First-principles data

Crystal	Symmetry	Functional	Remark	Energy relative to the Pmma structure [meV/atom]
MoCu	R-3m	HSE06 hybrid DFT	doubtful: it includes the strain energy of another functional's geometry	110.8